Compound & Space group & Case & Method & Remark & Result \\
\hline
HfPt3Se5Te3 & P3m1 & As substituting for Te (site 2 of 3), 1 in 9 & DFT-LDA & - & N(E) within ~0.4 eV of E$_{F}$ 0.298 states/eV per atom \\
tetragonal Ca$_{3}$YPt$_{4}$ & I4/mmm & Ca$_\text{Y}^{0}$ center, 32-atom cell & r2SCAN+SOC & - & N(E) within ~0.4 eV of E$_{F}$ 0.285 states/eV per atom \\
monoclinic yttrium(III) oxide & C2/m & H$_\text{O}$ center (site 5 of 5), 1 in 18 & hybrid DFT (HSE06) & - & lattice constant a 13.75 Å; unit-cell parameter b 3.544 Å; c-axis lattice parameter 8.615 Å; mean distance between the dopant and its 5 nearest neighbours 2.488 Å; ΔV$_{atom}$/V$_{atom}$ 0.417 % \\
monoclinic Pd$_{5}$PtB$_{4}$ & C2 & - & DFT (r2SCAN) & - & B$_{0}$ 194 GPa \\
orthorhombic WMoGeSi$_{3}$ & Cmcm & Ga$_\text{Ge}$ center, 16.7% Ga & DFT (r2SCAN) & - & N(E) within ~0.4 eV of E$_{F}$ 0.180 states/eV per atom \\
orthorhombic CaPtSi & Pnma & (010)-oriented surface, 6.5 Å film & DFT (PBEsol) & - & γ$_{surf}$ 1.2 J/m² \\
orthorhombic HfTiNbSi$_{6}$ & Imm2 & - & DFT (PBEsol) & - & N(E) within ~0.2 eV of E$_{F}$ 0.567 states/eV per atom \\
Co2NiAg & I4/mmm & Pb substituting for Ag, 1 in 9 & PET-OMat-S (machine-learned potential) & - & substitution energy 0.4 eV \\
monoclinic Co$_{2}$Pt$_{2}$Cu$_{3}$ & C2/m & (100)-oriented surface, 10.2 Å film & HISS & - & theoretical band-gap energy 0.0 eV \\
trigonal TiSnPtSe$_{6}$ & P312 & 2D sheet, 2 layers & r2SCAN+rVV10 & - & energy of cleavage 0.3 J/m² \\
BaSrTlInI6 & R3 & - & DFT (r2SCAN) & - & calculated density 4.332 g/cc; average nearest-neighbor distance ⟨d$_{NN}$⟩ 3.355 Å; lattice constant a 8.740 Å; c-axis lattice parameter 22.69 Å; mean bond length at the Tl site for 6-fold coordination 3.537 Å; mean bond length at the In site for 6-fold coordination 3.503 Å \\
trigonal Cd$_{3}$SSe$_{2}$ & P3m1 & V$_\text{Cd}^{0}$ center (site 6 of 6), 36-atom cell, from the pure elements & DFT (r2SCAN) & - & E$_{form}$ 3.8 eV \\
orthorhombic ZnSbI & Cmcm & - & r2SCAN+D3(BJ) & - & mean atomic volume 34 Å3/atom \\
cubic BaFeO$_{3}$ & Pm$\bar{3}$m & Co$_\text{Fe}$ center, 12.5% Co & DFT (PBEsol) & - & N(E) within ~0.4 eV of E$_{F}$ 0.280 states/eV per atom; total spin moment m$_{s}$ of the cell 28.1 μB; maximum atom-resolved spin moment 2.879 μB \\
tetragonal Ti$_{3}$ZnAl$_{2}$ & P4/mmm & - & DFT (PBEsol) & without LO-TO splitting & highest phonon wavenumber at q = 0 (without LO–TO splitting) 310 cm⁻¹ \\
KAuS3 & C2/c & (001) surface, 3.4 Å film & HISS & doubtful: it includes the strain energy of another functional's geometry & γ$_{surf}$ 0.1 J/m² \\